Calculated properties

* Hf3Mo3Sn2 (R32, rhombohedral), +1.2% biaxial strain in the (11-20) plane: GGA-PBEsol DOS near E_F (about ±0.2 eV) 1.013 states/eV per atom, E_strained − E_unstrained 3.286 meV/atom, mean in-plane stress σ_∥ (positive = tensile) 2.336 GPa
* Ba2ZrNbO6 (Fm-3m, cubic): MACE-MPA-0 (machine-learned potential) mean atomic volume 14.9 A^3/atom
* Ta4GeAlC2 (P-6m2, hexagonal): LDA (remark: doubtful: it includes the strain energy of another functional's geometry) E_f -0.55 eV per atom
* InAlSb2 (P3m1), +2.4% biaxial strain in the (0001) plane: GGA-PBE mean atomic volume 34.4 A^3/atom